First-principles data

- rhombohedral Rb4Ce3PuS8 (#166): r2SCAN+rVV10 ΔEf -2.08 eV/atom
- Co3Ni4Rh2 (C2/m): r2SCAN ΔEf 0.00 eV/atom
- cubic ZnIn5Se8 (#216): r2SCAN+rVV10 ΔEf -0.66 eV/atom
- monoclinic AgPt(SO4)2 (#12): r2SCAN ΔEf -1.00 eV/atom
- monoclinic Cr2VTe6 (#12): r2SCAN+rVV10 ΔEf -0.39 eV/atom
- orthorhombic Ba2Au6AlGe (#71): r2SCAN ΔEf -0.56 eV/atom
- trigonal TlHgUCl6 (#163): r2SCAN+rVV10 ΔEf -1.55 eV/atom
- hexagonal Ba3LaAu2Ga6 (#191): r2SCAN ΔEf -0.66 eV/atom
- orthorhombic Mg6RhCu5 (#65): r2SCAN ΔEf -0.14 eV/atom
- CaRuIrAs2 (I-4m2): r2SCAN ΔEf -0.70 eV/atom
- monoclinic K2Cu2MgSe4 (#12): r2SCAN ΔEf -0.88 eV/atom
- orthorhombic Ca3Cu2Zn9 (#71): r2SCAN ΔEf -0.24 eV/atom